First-principles data

With r²SCAN with semicore states, we obtain for an O atom (bonded to 3 Ga at 1.84 to 2.00 Å) in indium gallium oxide (amorphous, 1 In per 5 Ga) (quenched structure 2, no defects) (remark: such values missed their lab check; a learned potential made the glass; the sign means little, as η is near 1) a NQCC C_Q for ¹⁷O of 3.71 MHz.
Calculations on an O atom (bonded to 2 In and 1 Ga; 2.76 Å from the defect) at an O vacancy holding two H (charge 0; as two H on metals; the missing O was bonded to 3 In; nearest metals In at 2.1 Å, In at 2.1 Å, In at 2.1 Å, Ga at 3.2 Å and Zn at 3.7 Å) in non-crystalline In–Ga–Zn oxide with [In]:[Ga]:[Zn] = 1:2:1 with HSE06 on r²SCAN geometries (remark: such values missed their lab check; a learned potential made the glass) yield a NQCC C_Q for ¹⁷O of 5.04 MHz.
With LAK on r²SCAN geometries, we obtain for an O atom (bonded to 1 In and 2 Ga; 2.81 Å from the defect) at interstitial H (charge +1; as a hydroxyl; nearest metals Ga at 2.5 Å, In at 2.7 Å, Ga at 2.8 Å, In at 3.1 Å and Ga at 3.2 Å) in non-crystalline In–Ga–Zn oxide with [In]:[Ga]:[Zn] = 1:4:1 (remark: such values missed their lab check; a learned potential made the glass) a NQCC C_Q for ¹⁷O of 5.60 MHz.
Calculations on an O atom (bonded to 2 Ga and 1 Zn; 3.84 Å from the defect) at interstitial H (charge +1; as a hydroxyl; nearest metals Ga at 2.4 Å, Ga at 2.5 Å, Ga at 2.5 Å, Zn at 2.6 Å and Zn at 2.7 Å) in gallium zinc oxide (amorphous, 1 Ga per 1 Zn) with LAK on r²SCAN geometries (remark: such values missed their lab check; a learned potential made the glass) yield a NQCC C_Q for ¹⁷O of -3.23 MHz.
With HSE06 on r²SCAN geometries, we obtain for an O atom (bonded to 1 In and 2 Ga at 1.90 to 2.17 Å) in InGaZnO4 quenched into the amorphous state at 270 K ps⁻¹ (quenched structure 5, no defects) (remark: such values missed their lab check; a learned potential made the glass) a NQCC C_Q for ¹⁷O of 3.75 MHz.
With LAK on r²SCAN geometries, we obtain for an O atom (bonded to 2 In and 2 Zn; 2.74 Å from the defect) at an O vacancy (charge +2; the missing O was bonded to 2 Ga and 1 Zn; nearest metals Ga at 1.7 Å, Zn at 1.9 Å, Ga at 1.9 Å, Zn at 3.3 Å and In at 3.3 Å) in amorphous In-Ga-Zn oxide (In:Ga:Zn = 1:1:2) (remark: such values missed their lab check; a learned potential made the glass; the structure isn't a minimum in HSE06; includes a lasting rearrangement of the glass) a NQCC C_Q for ¹⁷O of -1.56 MHz.
Calculations on an O atom (bonded to 4 In; 2.70 Å from the defect) at interstitial H (charge -1; as a hydroxyl; nearest metals In at 2.5 Å, Ga at 2.5 Å, In at 2.6 Å, In at 2.6 Å and In at 2.9 Å) in indium gallium oxide (amorphous, 2 In per 1 Ga) with LAK on r²SCAN geometries (remark: such values missed their lab check; a learned potential made the glass; it may ionize in a larger cell; metals trap two of the electrons, and in HSE06 such forms are almost never as stable as charge +1; includes a lasting rearrangement of the glass) yield a NQCC C_Q for ¹⁷O of -2.27 MHz.
Calculations on an O atom (bonded to 1 In and 3 Zn at 1.92 to 2.09 Å) in indium zinc oxide (amorphous, 1 In per 3 Zn) (quenched structure 3, no defects) with r²SCAN with semicore states (remark: such values missed their lab check; a learned potential made the glass; the sign means little, as η is near 1) yield a NQCC C_Q for ¹⁷O of -2.18 MHz.
With LAK on r²SCAN geometries, we obtain for an O atom (neighbours Ga at 1.89 Å (which has 4 O), Zn at 1.95 Å (4 O), Ga at 1.95 Å (5 O); 2.87 Å from the defect) at an O vacancy (charge +2; the missing O was bonded to 1 In, 1 Ga and 2 Zn; nearest metals Zn at 2.6 Å, Zn at 2.9 Å, Ga at 3.1 Å, In at 3.1 Å and In at 3.4 Å) in non-crystalline In–Ga–Zn oxide with [In]:[Ga]:[Zn] = 3:1:2 (remark: such values missed their lab check; a learned potential made the glass; includes a lasting rearrangement of the glass) a NQCC C_Q for ¹⁷O of 5.76 MHz and an asymmetry parameter η of the electric field gradient tensor of 0.43.
With LAK on r²SCAN geometries, we obtain for an O atom (bonded to 2 In and 2 Ga; 2.51 Å from the defect) at an O vacancy (charge 0; the missing O was bonded to 1 In and 2 Ga; nearest metals Ga at 1.6 Å, Ga at 1.7 Å, In at 2.2 Å, In at 3.3 Å and Ga at 3.5 Å) in indium gallium oxide (amorphous, 1 In per 2 Ga) (remark: such values missed their lab check; a learned potential made the glass) a NQCC C_Q for ¹⁷O of 2.43 MHz.
Calculations on an O atom (bonded to 3 In and 1 Zn; 3.45 Å from the defect) at an O vacancy (charge +2; the missing O was bonded to 1 In and 3 Zn; nearest metals Zn at 2.0 Å, Zn at 2.2 Å, Zn at 2.5 Å, In at 2.6 Å and Zn at 3.4 Å) in indium zinc oxide (amorphous, 1 In per 1 Zn) with r²SCAN (remark: such values missed their lab check; a learned potential made the glass) yield a NQCC C_Q for ¹⁷O of -1.79 MHz and an asymmetry parameter η of the electric field gradient tensor of 0.64.
With LAK on r²SCAN geometries, we obtain for an O atom (bonded to 2 In and 2 Zn; 3.50 Å from the defect) at interstitial H (charge -1; as a hydroxyl; nearest metals In at 2.3 Å, Zn at 2.4 Å, In at 2.6 Å, In at 2.7 Å and In at 3.4 Å) in non-crystalline In–Ga–Zn oxide with [In]:[Ga]:[Zn] = 4:1:1 (remark: such values missed their lab check; a learned potential made the glass; it may ionize in a larger cell; metals trap two of the electrons, and in HSE06 such forms are almost never as stable as charge +1; includes a lasting rearrangement of the glass) a NQCC C_Q for ¹⁷O of 1.18 MHz.
Calculations on an O atom (bonded to 3 Ga at 1.86 to 2.02 Å) in a-Ga2O3 (quenched structure 1, no defects) with r²SCAN (remark: such values missed their lab check; a learned potential made the glass) yield a NQCC C_Q for ¹⁷O of 4.28 MHz and an asymmetry parameter η of the electric field gradient tensor of 0.38.
With HSE06 on r²SCAN geometries, we obtain for an O atom (bonded to 1 In and 2 Ga at 1.84 to 2.12 Å) in non-crystalline In–Ga–Zn oxide with [In]:[Ga]:[Zn] = 1:3:2 (quenched structure 2, no defects) (remark: such values missed their lab check; a learned potential made the glass) a NQCC C_Q for ¹⁷O of 5.88 MHz.
With r²SCAN, we obtain for an O atom (neighbours Zn at 1.97 Å (which has 5 O), Zn at 1.98 Å (3 O), In at 2.06 Å (5 O), Zn at 2.43 Å (4 O); 2.81 Å from the defect) at interstitial H (charge -1; as H on metal; nearest metals Zn at 1.6 Å, Zn at 1.7 Å, In at 2.7 Å, In at 3.4 Å and Ga at 3.6 Å) in non-crystalline In–Ga–Zn oxide with [In]:[Ga]:[Zn] = 5:1:6 (remark: such values missed their lab check; a learned potential made the glass; usually not the lowest form at this charge; includes a lasting rearrangement of the glass) a NQCC C_Q for ¹⁷O of 4.26 MHz and an asymmetry parameter η of the electric field gradient tensor of 0.70.
With HSE06 on r²SCAN geometries, we obtain for an O atom (bonded to 2 In and 1 Ga; 3.91 Å from the defect) at interstitial H (charge -1; as a hydroxyl; nearest metals In at 2.6 Å, In at 2.7 Å, In at 2.9 Å, In at 2.9 Å and Ga at 3.2 Å) in non-crystalline In–Ga–Zn oxide with [In]:[Ga]:[Zn] = 3:2:1 (remark: such values missed their lab check; a learned potential made the glass; it may ionize in a larger cell; metals trap two of the electrons, and in HSE06 such forms are almost never as stable as charge +1) a NQCC C_Q for ¹⁷O of 5.20 MHz.
Calculations on an O atom (bonded to 3 In at 2.12 to 2.21 Å) in non-crystalline In–Ga–Zn oxide with [In]:[Ga]:[Zn] = 4:2:3 (quenched structure 5, no defects) with r²SCAN with semicore states (remark: such values missed their lab check; a learned potential made the glass) yield a NQCC C_Q for ¹⁷O of 3.80 MHz.
With HSE06 on r²SCAN geometries, we obtain for an O atom (bonded to 1 In, 1 Ga and 1 Zn; 2.89 Å from the defect) at an O vacancy (charge 0; the missing O was bonded to 1 In, 1 Ga and 1 Zn; nearest metals Zn at 1.7 Å, In at 1.8 Å, Ga at 2.4 Å, Zn at 2.9 Å and In at 3.2 Å) in non-crystalline In–Ga–Zn oxide with [In]:[Ga]:[Zn] = 2:1:2 (remark: such values missed their lab check; a learned potential made the glass) a NQCC C_Q for ¹⁷O of 4.88 MHz.
With r²SCAN, we obtain for an O atom (neighbours Zn at 1.86 Å (which has 4 O), Zn at 1.90 Å (4 O), Zn at 1.93 Å (4 O); 2.78 Å from the defect) at an O vacancy holding one H (charge -1; as H on metal; the missing O was bonded to 4 Zn; nearest metals Zn at 1.8 Å, Zn at 1.8 Å, Zn at 2.2 Å, Zn at 2.7 Å and Zn at 3.3 Å) in gallium zinc oxide (amorphous, 1 Ga per 5 Zn) (remark: such values missed their lab check; a learned potential made the glass; metals trap two of the electrons, and in HSE06 such forms are almost never as stable as charge +1) a NQCC C_Q for ¹⁷O of 4.04 MHz and an asymmetry parameter η of the electric field gradient tensor of 0.46.
With LAK on r²SCAN geometries, we obtain for an O atom (bonded to 1 In, 1 Ga and 1 Zn; 2.72 Å from the defect) at an O vacancy holding one H (charge -1; as H on metal; the missing O was bonded to 1 Ga and 2 Zn; nearest metals Ga at 1.9 Å, Zn at 2.0 Å, Zn at 2.5 Å, Zn at 3.5 Å and Zn at 3.6 Å) in non-crystalline In–Ga–Zn oxide with [In]:[Ga]:[Zn] = 1:1:4 (remark: such values missed their lab check; a learned potential made the glass; metals trap two of the electrons, and in HSE06 such forms are almost never as stable as charge +1; includes a lasting rearrangement of the glass) a NQCC C_Q for ¹⁷O of 4.92 MHz.
With HSE06 on r²SCAN geometries, we obtain for an O atom (bonded to 3 In and 1 Ga at 1.86 to 2.57 Å) in non-crystalline In–Ga–Zn oxide with [In]:[Ga]:[Zn] = 3:1:1 (quenched structure 4, no defects) (remark: such values missed their lab check; a learned potential made the glass) a NQCC C_Q for ¹⁷O of 3.11 MHz.
Calculations on an O atom (bonded to 4 In at 2.14 to 2.28 Å) in non-crystalline In–Ga–Zn oxide with [In]:[Ga]:[Zn] = 10:1:1 (quenched structure 3, no defects) with r²SCAN with semicore states (remark: such values missed their lab check; a learned potential made the glass) yield a NQCC C_Q for ¹⁷O of 1.31 MHz.
Calculations on an O atom (bonded to 2 In and 2 Zn; 2.63 Å from the defect) at interstitial H (charge -1; as H on metal; nearest metals In at 1.8 Å, In at 2.5 Å, In at 2.9 Å, In at 3.2 Å and Zn at 3.3 Å) in non-crystalline In–Ga–Zn oxide with [In]:[Ga]:[Zn] = 2:1:3 with LAK on r²SCAN geometries (remark: such values missed their lab check; a learned potential made the glass; usually not the lowest form at this charge; the sign means little, as η is near 1) yield a NQCC C_Q for ¹⁷O of 2.21 MHz.
With HSE06 on r²SCAN geometries, we obtain for an O atom (bonded to 3 Ga at 1.83 to 1.97 Å) in gallium zinc oxide (amorphous, 5 Ga per 1 Zn) (quenched structure 1, no defects) (remark: such values missed their lab check; a learned potential made the glass) a NQCC C_Q for ¹⁷O of 3.55 MHz.